DFT results

A Ti atom (bonded to 3 N and 5 C) of gaseous (cyclopentadienyl)tris(dimethylamido)titanium (TiCp(NMe2)3) (one molecule in free space) was studied in PBEsol ΔSCF on r²SCAN+rVV10 geometries (remark: less sure for a transition metal in a compound), where its Ti 2p3/2 chemical shift referenced to the titanium atom bonded to 4 Cl in the free TiCl₄ molecule equals -4.07 eV.
Within RPBE ΔSCF on r²SCAN+rVV10 geometries, a surface Ti atom (bonded to 3 O, and to 2 O of the adsorbate; 0.9 Å above the adsorbate-free surface's top heavy atom) beside reacted H2O2 (split into 2 × OH (on Ti)) on TiN(111) with a complete O monolayer at the would-be N positions and 1/3 ML of H bound to O (coverage 1.08 × 10¹⁴ cm⁻²) (remark: its lab check passed, but had no case like this; an idealized termination; other products may be lower) is found to have a Ti 2p3/2 binding energy shift relative to the substrate peak of 1.34 eV.